Compound & Space group & System & Theory & Remark & Result \\
\hline
gaseous Hf(NHtBu)(OMe)3 & - & name: (tert-butylamido)trimethoxohafnium & binary-encounter-Bethe (BEB) theory on G0W0 levels//ωB97X-D3(BJ) & not checked against measurements & maximum of the total ionization cross section σ$_{ion}$(E) for electron collisions 34.1 Å²; electron energy at the peak of the ionisation cross section 77 eV \\
β-Si$_3$N$_4$(0001) (6.0 NH$_2$/nm², 6.0 NH/nm²) & - & surface N atom (bonded to H and Si, and to Si of the adsorbate; donating an H bond to N; level with the adsorbate-free surface's top heavy atom) beside the adsorbed product of the step N-Si(SiCl3)Cl2* + N2H4 → N-Si(SiCl3)Cl(NHNH2)* + HCl (earlier: Si2Cl6 binds at N-H and loses Cl as HCl; SiCl3 = trichlorosilyl), areal coverage of 0.67 per square nanometer & HSE06 ΔSCF on r2SCAN+rVV10 geometries & its lab check passed, but had no case like this; the product may have lower forms & BE(N 1s) relative to E$_{vac}$ of the surface prior to adsorption (single-line experimental calibration) 401.62 eV; binding energy offset of the nitrogen 1s photoemission peak from the substrate's own peak 1.18 eV \\
amorphous In-Ga-O with In:Ga = 1:1 & - & Ga atom (bonded to 4 O and 1 H; to 4 O without the defect; 1.71 Å from the defect) at an O vacancy holding one H (charge +1; as H on metal; the missing O was bonded to 3 Ga; nearest metals Ga at 1.7 Å, Ga at 2.0 Å, Ga at 2.3 Å, Ga at 3.3 Å and In at 3.5 Å) & DFT-r2SCAN & such values missed their lab check; a learned potential made the glass & quadrupole interaction constant C_Q of the ⁷¹Ga nucleus -21.1 MHz; quadrupole asymmetry parameter η 0.79 \\
amorphous In-Ga-Zn oxide (In:Ga:Zn = 1:4:1) & - & O atom (bonded to 1 In, 1 Ga and 1 Zn at 1.83 to 2.08 Å), defect-free, quenched sample 8 & DFT-r2SCAN & such values missed their lab check; a learned potential made the glass & ¹⁷O C_Q 5.65 MHz; quadrupole asymmetry parameter η 0.25 \\
MeOH adsorbed on α-cristobalite SiO2(101) with 4.9 Cl per nm² & - & intact molecule, surface coverage 0.61 nm^-2 & RPBE-D3//r2SCAN+rVV10 & not checked against measurements & ΔE$_{ads}$ (negative means binding) -0.27 eV \\
INT2 for aqueous NH$_3$-assisted Si–N hydrolysis of the Si3N4 model cluster Si(NH$_2$)F$_2$-NHSiH$_3$ & - & 3 further explicit waters, etchant at 1 mol/L, associative path; at this point: adduct & ωB97M-V/SMD//B3LYP-D4 & - & WBI(Si–N_leaving) 0.77; intrinsic atomic orbital partial charge on the central silicon atom 1.90 e; IAO charge on the leaving N -1.19 e; Wiberg bond index of the newly formed Si–O bond 0.73 \\
As$_2$Se$_3$ in non-crystalline form & - & reaction As-Se + NH3 → As-NH2 + H-Se of one molecule with one As-Se bond, single typical site: bond length 2.41 Å, As under attack with 3 Se neighbors, departing Se with 2 As neighbors and a bond angle of 94° & r2SCAN+rVV10 & not checked against measurements; a learned potential made the glass; other bonds change too & relative energy ΔE of the reactant complex (free gas + empty glass = 0) -0.44 eV \\
alpha-alumina & - & zirconium at the aluminum position complexed with magnesium at the aluminum position, charge -1, spin 1/2, about C1 symmetry, nucleus: O with 3 Al at 1.80 to 1.95 Å and 1 Zr at 2.09 Å, 2.09 Å from the atom with the most spin & DD-PBE0 on HSE06 geometries & - & ¹⁷O A$_{iso}$ -0.15 MHz; ¹⁷O anisotropic hfi parameter (A∥ − a)/2 -5.82 MHz; oxygen-17 quadrupole coupling constant (QCC) 2.32 MHz; integrated spin magnetization in the atom's Voronoi volume 0.065 electrons \\
a 6-atom Sn cluster on bare GaAs(110) & - & lowest form found, unreacted with the surface & DFT-PBEsol & the same calculation in r2SCAN+rVV10 missed its lab check; the flat form isn't level & average adatom–adatom binding energy per atom of the cluster, isolated-adatom reference (positive = attractive) 0.45 eV; detachment energy of one atom to an isolated adatom 0.68 eV; energy to split into supported clusters of 4 and 2 atoms 1.06 eV; energy to split into supported clusters of 3 and 3 atoms 1.29 eV \\
am-Ga$_2$O$_3$ & - & Ga atom (neighbours O at 1.87, 1.93, 1.93, 1.95 and 1.97 Å; nearest metal Ga at 2.86 Å), quenched, defect-free, sample ID 8 & DFT-r2SCAN & not checked against measurements; a learned potential made the glass & initial-state Ga 1s core-level binding energy shift relative to the Ga average in the defect-free film -0.11 eV \\
rhodium silicide & Pnma, orthorhombic & Sc solute, rich limits from the elemental reference phases or the onset of spontaneous vacancy formation, neglecting secondary compound phases & DFT-r2SCAN & this method missed its lab check; this route is in doubt & equilibrium activation energy for diffusion by the Rh vacancy mechanism, relative to its most stable site (Rh-rich limit) 7.72 eV; equilibrium E$_a$ for Rh-vacancy-assisted diffusion from the ground-state site, Si-rich 3.91 eV \\
silicon (001) (clean, 2x1 reconstruction) & - & band of the Si-H stretch of SiH bonded to Ge and two Si (one mode per cell) at the reacting site after the step Ge2H6(g) → Ge2H5* + H* (at the two atoms of one dimer (bare Si and bare Ge)), 2.4 nm² per periodic cell & DFT-PBEsol & not checked against measurements; the product may have lower forms; rough, from few k-points & total in-plane IR intensity per cell (both components added) 14 km/mol \\
aluminum nitride & - & aluminum vacancy complexed with silicon at the aluminum position, charge +1, spin 3/2, about C1 symmetry, nucleus: Al with 4 N at 1.87 to 1.92 Å, 5.05 Å from the atom with the most spin & r2SCAN on HSE06 geometries & the ground state is unsure; the isotropic part lacks core polarization & isotropic component of the aluminum-27 hyperfine interaction -10.4 MHz; ²⁷Al dipolar hyperfine coupling b (A$_∥$ = a$_{iso}$ + 2b) 0.32 MHz \\
clean Rh(111) & - & ordered monolayer of C6H6O (R-OH → RO* + ½ H2, R = phenyl), 4.6 molecules/nm², 2 per cell & BEEF-vdW on rev-vdW-DF2 geometries & not checked against measurements & per-molecule reaction energy ΔE$_r$ (from the uncoated surface and gaseous reactant, ΔE$_r$ < 0 favorable) 0.02 eV; work function of the bare surface 5.36 eV \\
amorphous In-Zn-O with In:Zn = 5:1 & - & In atom (with a share of the trapped electrons; neighbours O at 2.11, 2.17, 2.24, 2.26 and 2.34 Å; nearest metal In at 2.91 Å; 2.42 Å from the defect) at an O vacancy holding one H (charge -1; as H on metal; the missing O was bonded to 4 In; nearest metals In at 2.0 Å, In at 2.2 Å, In at 2.3 Å, In at 2.4 Å and Zn at 3.3 Å) & DFT-r2SCAN & a learned potential made the glass; it may ionize in a larger cell; metals trap two of the electrons, and in HSE06 such forms are almost never as stable as charge +1 & change in s-orbital occupation in the atomic sphere relative to the same atom in the defect-free structure 0.04 \\
amorphous In-Zn-O with In:Zn = 2:1 & - & O atom (bonded to 4 In; 3.68 Å from the defect) at an O vacancy with one H 4.4 Å away (charge -1; as H on metal; the missing O was bonded to 2 In and 2 Zn; the metals nearest to the vacant site are In at 1.8 Å, In at 2.0 Å, Zn at 2.2 Å, Zn at 3.2 Å and In at 3.5 Å) & LAK on r2SCAN geometries & such values missed their lab check; a learned potential made the glass; the structure isn't a minimum in HSE06; it may ionize in a larger cell; metals trap two of the electrons, and in HSE06 such forms are almost never as stable as charge +1 & ¹⁷O C_Q 1.77 MHz \\
Co_Al at the Σ3 (112)[1$\bar{1}$0] STGB in CsCl-type RhAl & - & solute on the roomiest Al site, 0.87 nm² of boundary per solute atom & DFT-r2SCAN & not checked against measurements & ΔE$_{seg}$ from a substitutional site in bulk RhAl (negative = attractive) 0.39 eV \\
oxidation by aqueous H$_2$O$_2$ plus F⁻ anion of the Si-Si back bond of Si(OH)F-Si on an edge of an H-capped Si10 cluster ((100) model) & - & extra explicit H2O: 3, etchant: 1 M and preassociated, oxidation: multistep & r2SCAN-D4/SMD//B3LYP-D4 & this method missed its lab check & Gibbs free energy of association of the separated reactants into the reactant complex at 25 °C 3.1 kJ mol⁻¹; Gibbs energy change at 25 °C on going from the separated reactants to transition state 1 (Si-O formation accompanied by 2 H transfers) 23.5 kJ mol⁻¹; free energy of the adduct intermediate relative to the isolated reactants at 25 °C 9.8 kJ mol⁻¹; ΔG‡ of TS2 measured from the separated reactants at 25 °C (Si–O formation with Si–Si and O–O scission and 3 H transfers) 3.0 kJ mol⁻¹; relative Gibbs energy of the post-reaction complex (25 °C, separated reactants as zero) -504.5 kJ mol⁻¹ \\
*MoO$_2$Cl$_2$ + *SiI$_3$ → *MoO$_2$Cl + *SiClI$_3$ on Si-terminated Mo$_5$Si$_3$(110) & - & - & rev-vdW-DF2 & this method puts whole depositions too far uphill & reaction energy with each species adsorbed separately -0.46 eV \\
amorphous indium gallium zinc oxide with an atomic ratio of In:Ga:Zn = 1:2:1 & - & O atom (bonded to 1 In and 2 Ga; 3.17 Å from the defect) at an O vacancy holding two H (charge +2; as one H on metal and a hydroxyl; the missing O was bonded to 1 In, 1 Ga and 1 Zn; nearest metals Zn at 1.9 Å, Ga at 2.1 Å, In at 2.9 Å, Ga at 3.3 Å and Ga at 3.3 Å) & DFT-r2SCAN & not checked against measurements; a learned potential made the glass; without the cell's charged background, about 0.2 eV higher per unit of positive charge; with the core hole its sign may differ & initial-state O 1s core-level binding energy shift relative to the O average in the defect-free film 0.80 eV; initial-state O 1s core-level shift (CLS) from the same atom's binding energy in the pristine structure 0.19 eV \\
the aqueous cleavage of the Si-O bond of Si(OH)3-OSi(OSiH3)3 (a cluster model of SiO2) by water & - & 3 further explicit waters, in pure water, associative path & ωB97M-V/SMD//B3LYP-D4 & this method missed its lab check; the change with temperature is unreliable & Gibbs free energy barrier at 80 °C (largest rise from the reactants or any preceding minimum) 88.8 kJ mol⁻¹; log10 of the Eyring rate constant per bond (s⁻¹) in pure water at 80 °C -0.3; Gibbs free energy barrier at 160 °C (largest rise from the reactants or any preceding minimum) 105.9 kJ mol⁻¹; log10 of the Eyring rate constant per bond (s⁻¹) in pure water at 160 °C 0.2 \\
gas-phase abstraction Ru(acac)2(CO)2 + CH3 → Ru(CH3C(O)CHC(CH2)O)(acac)(CO)2 + CH4 & - & acac: acetylacetonate & transition-state theory with Eckart tunneling on ωB97M-V//ωB97X-D3(BJ) & not checked against measurements & log₁₀ of the rate coefficient in cm³ molecule⁻¹ s⁻¹ at 100 °C in the high-pressure limit -18.2; log₁₀ of the rate coefficient in cm³ molecule⁻¹ s⁻¹ at 200 °C in the high-pressure limit -17.3; log₁₀ of the rate coefficient in cm³ molecule⁻¹ s⁻¹ at 300 °C in the high-pressure limit -16.6; log₁₀ of the rate coefficient in cm³ molecule⁻¹ s⁻¹ at 400 °C in the high-pressure limit -16.1 \\
shorted capacitor of polar (Pca21) Hf0.5Zr0.5O2 (001) on Ti-ended TiN(111) and under Ir(111) & - & 8 cation planes thick, ordered alloy, rock-salt TiN and fcc Ir strained to fit the film, abrupt single-domain model, polarization counted from cubic fluorite, at the bottom electrode & RPBE on r2SCAN+rVV10 geometries & the same calculation in r2SCAN+rVV10 missed its lab check; the top electrode is strained by up to 6.9%; includes any change in the interface's bonding & n-type SBH difference between polarization states (away from minus toward the electrode) 0.62 eV \\
aqueous conversion of [Ba(C2H6O7P2)(H2O)7] (capped square antiprismatic, singlet, ligand bound by 2 phosphoryl O, protonated at alcohol O and phosphoryl O ×2) to [Ba(C2H6O7P2)(H2O)5] (dodecahedral, singlet, ligand bound by 1 alcohol OH and 2 phosphoryl O, protonated at coordinated alcohol O and phosphoryl O ×2) & - & balanced by liquid water; ligand, in any protonation state: 1-hydroxyethane-1,1-diphosphonate & ωB97M-V/SMD//B3LYP-D4 with 12 explicit outer waters and a learned potential's vibrations & not checked against measurements; unsure by about 10 kJ/mol & change in standard Gibbs free energy at 25 °C 32.0 kJ mol⁻¹ \\